According to rev-vdW-DF2, indium(II) telluride (No. 160) (biaxially strained by -3% in the (0001) plane) has an energy relative to the unstrained structure of 12.86 meV atom⁻¹ and an average in-plane normal stress (+ tensile, − compressive) of -1.932 GPa.
At the r2SCAN+D3(BJ) level, WSeTe (No. 12) shows a cell volume per atom of 23.8 Å^3/atom.